Calculated properties

According to rMS-RPBEl, a neutral Ru-site vacancy in Nb3MoRu2 [P4/mmm] (24-atom cell) has a near-Fermi-level density of states (DOS, window half-width ≈ 0.4 eV) of 0.686 states/eV per atom. At the HSE level, substitutional N on the B site in Mg2Rh5B4 [Fmmm] (8.33% N) shows a near-Fermi-level density of states (DOS, window half-width ≈ 0.4 eV) of 0.128 states/eV per atom. At the BEEF-vdW level, substitutional La on the Ba site in Ba2TiRuO6 [I4/mmm] (1 in 6) shows a near-Fermi-level density of states (DOS, window half-width ≈ 0.4 eV) of 0.292 states/eV per atom, a DOS spin polarization near EF of -69.56 %, a net spin magnetisation per cell of 5.001 μB and a maximum atom-resolved spin moment of 1.232 μB. At the r²SCAN level, a neutral Sr-site vacancy in SrIrZnGa [R3m] (32-atom cell) shows a near-Fermi-level density of states (DOS, window half-width ≈ 0.4 eV) of 0.451 states/eV per atom. According to HSE12s, neutral Ti on the Nb site in Ti3Nb2Al2C3 [R-3m] (40-atom cell) has a near-Fermi-level density of states (DOS, window half-width ≈ 0.4 eV) of 0.288 states/eV per atom. According to DFT-LDA, YScTe4 [C2/c] has a near-Fermi-level density of states (DOS, window half-width ≈ 0.4 eV) of 0.349 states/eV per atom. At the r²SCAN level, a neutral Hf vacancy (site 1 of 2) in Hf2ZrNbN4 [Pmm2] (32-atom cell) shows a near-Fermi-level density of states (DOS, window half-width ≈ 0.4 eV) of 0.284 states/eV per atom. At the GGA-PBEsol level, substitutional Ag on the In site in MgPd3In3 [R-3m] (1 in 12) shows a near-Fermi-level density of states (DOS, window half-width ≈ 0.4 eV) of 0.387 states/eV per atom. According to optB88-vdW, a neutral Al-site vacancy (site 4 of 5) in Sr2GaAl7 [P-4m2] (40-atom cell) has a near-Fermi-level density of states (DOS, window half-width ≈ 0.4 eV) of 0.302 states/eV per atom. According to DFT-LDA, a neutral S-site vacancy (site 3 of 7) in TiMo3S7Se [Pm] (24-atom cell) has a near-Fermi-level density of states (DOS, window half-width ≈ 0.4 eV) of 0.238 states/eV per atom. At the HSE12 level, neutral In on the Sr site (12-fold site) in Sr9In3O2 [P-3m1] (28-atom cell) shows a near-Fermi-level density of states (DOS, window half-width ≈ 0.4 eV) of 0.592 states/eV per atom. According to HSE, substitutional Nb on the Sc site in MgSc2Si2 [P4/mbm] (1 in 12) has a near-Fermi-level density of states (DOS, window half-width ≈ 0.4 eV) of 0.268 states/eV per atom.